DFT results

Formula  Symmetry  Case  Functional  Remark  Result
the gas-phase reaction CoCp(CO)2 + HF → CoF(CO)2 + CpH  -  -  ωB97M-V//PBE0-D3(BJ)  not checked against measurements; unsure, as CCSD(T) disagrees; the products need a change of spin; the barrier from the reactants' complex may be much higher  activation enthalpy at 298 K (one step, from separated reactants) 136.4 kJ/mol; Gibbs energy of activation at 298 K and 1 bar (one step, from separated reactants) 176 kJ/mol; Gibbs energy of activation at 500 K and 1 bar (one step, from separated reactants) 205 kJ/mol; Gibbs energy of activation at 700 K and 1 bar (one step, from separated reactants) 234 kJ/mol
single Cu adatom at an W-substituted close-packed step of Cu(100), with every second edge atom replaced by W  -  -  PBEsol  the added element's arrangement is assumed  energy at the step's foot relative to the terrace -0.524 eV
gallium arsenide (GaAs)  F-43m  ordered P-for-As substitution (1 per 4 As sites), charge-neutral Ga4As3P cell with P-43m symmetry, under [111] uniaxial tensile stress, remaining stresses zero  r²SCAN  -  true tensile stress (at 15% tensile strain) 13.9 GPa; true tensile stress (at 17.5% tensile strain) 13.4 GPa
H-terminated Si(001)-(2×1) with a subsurface C neighbour (one atom, just below the reaction site)  -  reaction Si2H6(g) + H* → SiH3* + SiH4(g) (exchange with a surface group; the molecule's Si atom gives one of its own H atoms to the leaving group, and takes the surface's) at a surface Si atom, surface supercell of 2.36 nm²  rev-vdW-DF2//r2SCAN+rVV10  not checked against measurements  activation barrier (from the adsorbed state) 1.81 eV; transition-state energy (relative to the separated reactants) 1.49 eV; reverse barrier (from the adsorbed products) 1.84 eV; overall barrier (largest rise from any state to a later one, desorption included) 1.81 eV
ZrO2 (polar orthorhombic, Pca2_1) co-doped with Y on 3.12% and Sc on 3.12% of cation sites, with charge-compensating vacancies on 1.56% of the O sublattice  -  zero stress, single Zr30YScO63 SQS cell, homogeneous polarization switching with polar and spacer layers interchanged  LDA  the same calculation in r2SCAN+rVV10 missed its lab check; real films switch at far lower fields  intrinsic coercive field from the path's steepest slope (forward) 10.0 MV/cm; intrinsic coercive field from the path's steepest slope (backward) 8.2 MV/cm
heterostructure of two (110)-oriented body-centered cubic molybdenum leads separated by 4 atomic planes of (001)-oriented TiC in the rock-salt structure  -  bottom-up layer order, 7:5:7 surface meshes in the common cell, largest strain 2%, in-plane misorientation of close-packed rows 9° between layers 1 and 2 and 9° between layers 2 and 3  PBEsol  the same calculation in r2SCAN missed its lab check; an idealized interface  work of adhesion (between the TiC and the upper Mo) 3.87 J/m²
gas-phase dissociative electron attachment e⁻ + SnH2(OMe)2 → SnH(OMe)2 + H⁻  -  -  CCSD(T)//ωB97X-D3(BJ)  not checked against measurements  thermochemical threshold energy at 0 K 2.40 eV
Ni2Al3 intermetallic  P-3m1  randomly distributed Al vacancies, concentration 20% on the aluminum sublattice, 12.0 per 100 sites overall  PBEsol  the lattice partly rebuilt itself on relaxing; a cell changed shape, which a film might not allow  typical distance from Ni to the nearest Ni 2.53 Å; typical distance from Ni to the nearest Al 2.38 Å; typical distance from Al to the nearest Al 2.69 Å
short-circuited Rh/PbTiO3/Rh heterostructure (tetragonal P4mm film, all layers (001)-oriented)  -  17 cation planes thick, ending in PbO, fcc Rh strained to fit the film, abrupt single-domain model  LDA on r2SCAN+rVV10 geometries  the same calculation in r2SCAN+rVV10 missed its lab check; includes any change in the interface's bonding  change in the electron barrier on polarization switching (pointing away from the electrode minus toward it) 0.23 eV
amorphous In-Ga-Zn oxide (In:Ga:Zn = 4:1:1)  -  O atom (bonded to 1 In, 1 Ga and 2 Zn; 3.09 Å from the defect) at interstitial H (charge +1; as a hydroxyl; nearest metals Zn at 2.3 Å, In at 2.6 Å, Ga at 2.7 Å, In at 2.7 Å and In at 2.9 Å)  LAK on r2SCAN geometries  such values missed their lab check; a learned potential made the glass; includes a lasting rearrangement of the glass  quadrupole coupling C_Q of ¹⁷O -2.41 MHz
monoclinic ZrO2  P2_1/c  substitutional Ca impurity at the Zr site (CaZr), spin-polarized, total moment 1 μB at charge state -1 and 0 μB at charge state -2  DD-r2SCAN  one charge is never the lowest (negative U); such values missed their lab check  vertical emission energy if radiative (electron capture at charge -1) 3.30 eV
Au  Fm-3m  Cd on Au's site at the top of the slip by 1/6[11-2] on (111)  r²SCAN  -  Bader charge of Cd (on the site nearest the fault plane) 0.71 e; distance from Cd to its nearest atom (on the site nearest the fault plane) 2.863 Å; Bader charge of Cd (far from the fault) 0.72 e; distance from Cd to its nearest atom (far from the fault) 2.919 Å; relaxation volume (far from the fault) 1.8 Å³
O vacancy near the interface of amorphous HfO2 on single-layer MoS2  -  3-coordinated site (all Hf) in amorphous HfO2, 4.2 Å away from interface 1  HSE06+D3(BJ)  one site in one model; one charge is only metastable; a lower structure may be missing; this method missed its lab check; includes rebonding  vertical level above valence band of monolayer MoS2 (charge +1 to +2) 1.18 eV; relaxation energy after the vertical transition (charge +1 to +2) 1.56 eV; mass-weighted displacement ΔQ between the charge states (+2/+1) 11.7 amu^½ Å
a free-standing (110) film of 10 cation layers cut from rock salt (Fm-3m) AlN  -  bare  HSE06 on r2SCAN+rVV10 geometries  not checked against measurements  surface energy (mean of both faces) 3.52 J/m2; energy relative to the bulk wurtzite (P63mc) phase 817.9 meV per cation; energy of the crystal that it was cut from relative to the bulk wurtzite (P63mc) phase 313.3 meV per cation; magnitude of the difference between its faces' vacuum levels 0.01 eV
bare Co(0001)  -  ordered monolayer of the sulfonic acid C12H26O3S (R-SO3H → RSO3* + ½ H2, R = dodecyl), 3.81 molecules per nm², 1 per cell  BEEF-vdW on rev-vdW-DF2 geometries  not checked against measurements; uncertain by about 0.2 μB  change in the ferromagnetic slab's spin moment on coating 0.1 μB per molecule
niobium at the Σ17 (530)[001] symmetric tilt boundary of bcc Mo  -  solute on the Mo site 3.0 Å away from the interface plane, boundary area of 0.87 nm² per solute atom  r²SCAN  this method missed its lab check  segregation energy from a substitutional site in bulk Mo (negative if bound) -0.02 eV